Calculated properties

Within r²SCAN, LaIrZn (Pnma, No. 62) is found to have a net magnetization of 0.00 μ_B/atom.

Within r²SCAN, ZnIn2Se4 (I-4, No. 82) is found to have a net magnetization of 0.00 μ_B/atom.

Within r2SCAN+rVV10, CePdBi (P63/mmc, No. 194) is found to have a net magnetization of 0.34 μ_B/atom.

Mg3Pd5 (Pbam) was studied in r²SCAN, where its net magnetization equals 0.00 μ_B/atom.

Within vdW-DF-cx, CaGeCl4 (C2) is found to have a net magnetization of 0.00 μ_B/atom.

ZrSbH (P4/nmm, No. 129) was studied in r2SCAN+rVV10, where its net magnetization equals 0.00 μ_B/atom.

cubic BAs was studied in r²SCAN, where its net magnetization equals 0.00 μ_B/atom.

Within r²SCAN, Th2UPt7 (I4/mmm) is found to have a net magnetization of 0.00 μ_B/atom.

Ba6Sb4O9 (P3m1, No. 156) was studied in r²SCAN, where its net magnetization equals 0.00 μ_B/atom.

Within r2SCAN+rVV10, Rh3B2Bi (P-6m2, No. 187) is found to have a net magnetization of 0.00 μ_B/atom.

Lu2Ru5B4 (Fmmm) was studied in r²SCAN, where its net magnetization equals 0.00 μ_B/atom.

Within r²SCAN, KSiHSe (C2/m, No. 12) is found to have a net magnetization of 0.00 μ_B/atom.

Within r2SCAN+rVV10, cubic perovskite KPaO3 is found to have a net magnetization of 0.00 μ_B/atom.

LaBiO2Cl2 (P21/m, No. 11) was studied in r²SCAN, where its net magnetization equals 0.00 μ_B/atom.

smithsonite (ZnCO3) was studied in r2SCAN+rVV10, where its net magnetization equals 0.00 μ_B/atom.

BaOs2Al9 (P6/mmm) was studied in r²SCAN, where its net magnetization equals 0.00 μ_B/atom.

Within GGA-PBE, ScIrAs (Pnma, No. 62) is found to have a net magnetization of 0.00 μ_B/atom.

Li2PbZnO4 (I-4, No. 82) was studied in r²SCAN, where its net magnetization equals 0.00 μ_B/atom.

Within vdW-DF-cx, Ba2AuI2 (P-3m1, No. 164) is found to have a net magnetization of 0.00 μ_B/atom.

K2Ag2Mg3Br10 (C2/m) was studied in r2SCAN+rVV10, where its net magnetization equals 0.00 μ_B/atom.

Cs2CaMgCl6 (P4/mmm, No. 123) was studied in r2SCAN+rVV10, where its net magnetization equals 0.00 μ_B/atom.

ZrReP (P-62m, No. 189) was studied in r²SCAN, where its net magnetization equals 0.00 μ_B/atom.

PbHgF6 (R-3, No. 148) was studied in r²SCAN, where its net magnetization equals 0.00 μ_B/atom.

BaCdO2 (Pnma, No. 62) was studied in r²SCAN, where its net magnetization equals 0.00 μ_B/atom.